Computed values

| Formula | Symmetry | Case | Theory | Cell volume per atom [A^3/atom] |
|---|---|---|---|---|
| monoclinic V2NbHfO8 | #10 | +4.5% biaxial strain in the (001) plane | CHGNet 0.3.0 (machine-learned potential) | 11.8 |